Calculated properties

1. triclinic Al3Co6Ni2Pt (P-1): DFT-PBEsol density of states within about 0.4 eV of the Fermi level 1.123 states/eV per atom, spin polarisation near the Fermi level -52.49 %, largest spin moment on one atom 1.268 μB
2. rock-salt GaN (Fm-3m), W substituting for Ga, 1 in 16: DFT-r2SCAN substitution energy 2.18 eV